Computed values

| Compound | Symmetry | Theory | net spin moment [μ_B/atom] |
|---|---|---|---|
| TaMoO4 | No. 109 | r²SCAN+U | 0.0 |
| Pb2AlBr7 | No. 1 | r2SCAN | 0.0 |